amorphous ternary In-W-O oxide, In:W = 5:1 by atom count / DFT (r2SCAN) (remark: a learned potential made the glass; not checked against measurements) / fraction of 4-fold coordinated W atoms 10 % / fraction of 5-fold coordinated W atoms 38 % / fraction of 6-fold coordinated W atoms 52 %